OH-terminated amorphous SiO2 (4.1 OH nm⁻²), reaction O-H* + RuO4 → O-RuO3(OH)* at a full inhibitor layer of benzotriazole (bound by benzotriazole + OH* → C6H4N3* + H2O; 2.1 per nm²), 1.45 nm² surface unit cell, gas-phase pressure of 10 Pa
functional: transition-state theory on r2SCAN+rVV10
remark: not checked against measurements; one patch of a glass that a learned potential made; the slab has a lower form; with estimated vibrations
log10 of the prefactor of the reaction from the adsorbed state in s⁻¹ (250 °C): 11.2
log10 of the rate constant of the reaction from the adsorbed state in s⁻¹ (250 °C): -2.0

V_O–2H complex near the interface of a-SiO2 on a-InGaZnO4, 2.2 Å from interface 1 on the amorphous InGaZnO4 side
functional: r²SCAN
remark: one site in one model; shallow levels aren't counted; the passivant doesn't stay bonded at the defect; includes a wider rearrangement of the stack
stable charge across the gap of amorphous InGaZnO4: 4 e

a-InGaZnO4 cooled at a rate of 270 × 10¹² K/s, O atom (bonded to 2 In and 1 Zn; to 2 In and 2 Zn without the defect; 3.03 Å from the defect) at an O vacancy holding one H (charge -1; as H on metal; the missing O was bonded to 1 In, 1 Ga and 2 Zn; nearest metals Zn at 1.8 Å, In at 2.0 Å, Ga at 2.2 Å, Zn at 2.3 Å and In at 3.4 Å)
functional: r²SCAN
remark: such values missed their lab check; a learned potential made the glass; it may ionize in a larger cell; metals trap two of the electrons, and in HSE06 such forms are almost never as stable as charge +1; includes a lasting rearrangement of the glass
quadrupole coupling C_Q of ¹⁷O: 4.16 MHz
field-gradient asymmetry η: 0.61

clean Ru(0001) surface, C atom (in C2H5; bonded to 2 H and C, and to 3 Ru of the surface; one of 2 alike) of the adsorbed product of the step ZnEt* → Zn* + Et* (earlier: ZnEt2 dissociates at its bond to Et), surface concentration Γ = 0.99 nm⁻²
functional: r2SCAN on r2SCAN+rVV10 geometries
remark: the product may have lower forms
Bader charge of C (ground state): -0.30 e
Bader charge of C (with the core hole, counting its charge): -1.05 e
adsorbate's gain of Bader electrons with the core hole (which overstates the charge transfer): 0.77

amorphous HfO2 with a surface OH density of 6.7 nm⁻², surface Hf atom (bonded to 7 O; 2.6 Å below the adsorbate-free surface's top heavy atom) beside intact adsorbed Sn(NMe2)4, surface concentration Γ = 0.84 nm⁻²
functional: r2SCAN ΔSCF on r2SCAN+rVV10 geometries
remark: its lab check passed, but had no case like this; one small patch, and a learned potential made the glass; its calibration, in a metal, may not carry over; at best metastable, as a reacted form is lower; a bond of the surface opens; less sure for a transition metal in a compound
core-level Hf 4f7/2 binding energy (from the vacuum level of the adsorbate-free surface, calibrated to one measured line): 21.09 eV

oxygen vacancy in amorphous In–Ga–Zn–O (In:Ga:Zn = 2:1:1), realization no. 4 of the 171-atom cell, electron chemical potential at the CBM, atomic reference ½O2
functional: r²SCAN
remark: a learned potential made the glass; not checked against measurements; corrected for the glass's own relaxation
formation energy at the most stable site (charge +2): 1.58 eV

single rhodium adatom on rhodium (111) with tin on a quarter of the top-layer lattice sites
functional: r2SCAN+rVV10
remark: this method missed its lab check on metal adatoms; the slab's magnetism may be an artefact; the added element's arrangement is assumed
adsorption energy from the free atom (negative if bound): -3.942 eV

the reaction Mo(CH2CHCH2)Cp(CO)2* + O* → MoCp(CO)2* + CH2CH(CH2)O* on Mo(321)
functional: harmonic transition-state theory on optB88-vdW//rev-vdW-DF2
remark: the same calculation in rev-vdW-DF2 missed its lab check on barriers; the barrier may be far too high, as the path may not begin at the reactant's lowest pose; only an estimate, as no saddle converged
log10 of the forward rate constant in s⁻¹ (200 °C, per site at unit coverages): -20.2
log10 of the forward rate constant in s⁻¹ (300 °C, per site at unit coverages): -14.3
log10 of the forward rate constant in s⁻¹ (400 °C, per site at unit coverages): -10.2
log10 of the backward rate constant in s⁻¹ (300 °C, per site at unit coverages): -10.2